When bismuth-doped In2O3 (Ia-3) with [Bi_In] = 1.9×10²¹ cm⁻³ (6.25% of that sublattice) (periodic array of neutral dopants, site beside 6 O, at the undoped r2SCAN lattice, site symmetry -3, no spin-orbit coupling) is calculated with HSE06 on r2SCAN geometries (remark: not checked against measurements; another form is close in energy, and other methods may prefer it), the shift of the lowest VBM sublevel (doped − undoped) is -0.094 eV, the spectral weight carried by the lowest component of the split valence band maximum is 54 %, the shift of the second-lowest VBM sublevel (doped − undoped) is -0.006 eV and the second-lowest-sublevel spectral weight of the split valence band edge Ev is 40 %.
We ran r2SCAN+rVV10 on the ligand transfer F* + NbCl5 → Cl* + NbFCl4, which hands Cl to a top Zr atom (originally bonded to 5 F and 3 O) on F-terminated m-ZrO2(-111) (18.0 F nm⁻²) (1.33 nm² cell) (remark: this method missed its lab check on barriers; a higher saddle may lie on the way; other bonds change too; the product has a lower form; the starting site has a lower form; the surface is metastable, as it has a lower form) and found that its overall energy barrier, desorption included (largest energy rise from any state to any later state) is 1.77 eV.
We ran harmonic transition-state theory on r2SCAN+rVV10//rev-vdW-DF2 on the reaction Rh(EtCp)(chd)* → Rh(EtCp)* + chd* on Rh(111) precovered with 7.6 O per nm² (1.57 nm² cell, chd: 1,3-cyclohexadiene) (remark: the same calculation in rev-vdW-DF2 missed its lab check on clean surfaces' barriers; the energy of spin polarization is rev-vdW-DF2's; the layer rearranges into a lower form than its reference; includes a transfer of charge that depends on the cell, and is probably overstated; the layer has a lower arrangement that the search missed; counts from the reactant's rearranged layer; the top may be too high, as its layer is in a higher form than the reactant's; the search may have missed a lower arrangement of the layer; DFT didn't follow the whole path; the slab's lower magnetic state isn't used; may be too fast, as any rise to the separated fragments isn't counted) and found that its log10 of the forward rate coefficient in s⁻¹ at 200 °C is 3.9, its log10 of the forward rate coefficient in s⁻¹ at 300 °C is 5.4 and its log10 of the forward rate coefficient in s⁻¹ at 400 °C is 6.4.
We ran DFT-r2SCAN on H migration by the interstitial mechanism in Ti5Si3 (P63/mcm) (remark: not checked against measurements) and found that its activation barrier for 3D migration neglecting zero-point vibrational energy is 1.50 eV and its zero-point-corrected energy barrier to three-dimensional migration is 1.54 eV.